| Crystal | Space group | Functional | Remark | Result |
|---|---|---|---|---|
| Mg2C2O3Se3 | C2 | SevenNet-l3i5 (machine-learned potential) | without LO-TO splitting | ω_max(Γ) 1653 cm⁻¹ |
| HfWO5 | I4mm | DFT-r2SCAN | - | formation energy -2.79 eV per atom |